Simulation summary

- trigonal Zr3RuRh2 intermetallic (space group P-3m1, no. 164), (10-10) surface plane, film 15.9 angstroms in thickness: PBEsol surface energy γ 1.93 J/m^2
- stannite Cu2HgSiTe4 (space group I-42m), S substituting for Te, 1 in 16: PBEsol substitutional energy -0.45 eV
- Zn2HfO4 (space group Imma), Sb substituting for Zn (4-fold site), 1 in 8: PBEsol substitutional energy 3.09 eV
- tetragonal Al3AsSb2 (100) (space group I-4m2, no. 119), film 10.6 angstroms in thickness: PBEsol+D3 CBM depth below vacuum 4.43 eV
- trigonal Sc6IrSb2 (scandium iridium antimonide) (space group P31m, no. 157): LDA electronic DOS in a window of about ±0.4 eV centered on the Fermi energy 1.144 states/eV per atom
- NiYb intermetallic, thin (010)-oriented layer, around 10 angstroms thick, outermost nickel swapped out for platinum: HSE06 (remark: 4f levels left out) calculated band-gap energy 0.00 eV
- Zn4SSe3 (space group Cm), (010) surface, 3.9 Å film: r²SCAN IP 6.12 eV
- tetragonal Zr4AlAs (zirconium aluminum arsenide) (space group P4/mcc, no. 124), neutral zirconium vacancy defect, pure-element reservoirs, 24-atom supercell: AM05 (remark: doubtful: it includes the strain energy of another functional's geometry) energy of formation 3.83 eV
- rhombohedral RhPt3Sb8 (rhodium platinum antimonide) (space group R-3, no. 148), (0001) surface plane, film 7.4 angstroms in thickness: SOGGA WF 4.44 eV
- monoclinic NbW3CoNi3Ge4 (space group Pm, no. 6): SevenNet-0 (machine-learned potential) formation energy -0.21 eV per atom
- orthorhombic MgZn2S2Te (010) (space group Imm2, no. 44), film 10.2 angstroms in thickness: rev-vdW-DF2 calculated band-gap energy 1.15 eV
- orthorhombic ordered Al0.5In1.5Cu (space group Fmm2, no. 42): r²SCAN calculated band-gap energy 0.00 eV
- La3Pt2Ge4 (space group C2/m): HSE06 electronic DOS in a window of about ±0.4 eV centered on the Fermi energy 0.391 states/eV per atom, Voigt–Reuss–Hill shear modulus 47.96 GPa, Young's modulus (Voigt–Reuss–Hill average) 122.5 GPa, Poisson's ratio νH in the Hill approximation 0.277
- trigonal Y3Ag2Al intermetallic (space group P-3m1, no. 164): rev-vdW-DF2 electronic DOS in a window of about ±0.2 eV centered on the Fermi energy 0.812 states/eV per atom
- orthorhombic BaScAuS3 (barium scandium gold sulfide) (space group Cmcm, no. 63), (110) surface plane, film 11.3 angstroms in thickness: HSE06 calculated band-gap energy 2.44 eV
- Zn2SSe (space group Cm), Cl substituting for S (site 1 of 3), 1 in 9: HSE06 calculated widest DOS gap near the Fermi level EF 2.068 eV, calculated HOMO-LUMO gap 0.000 eV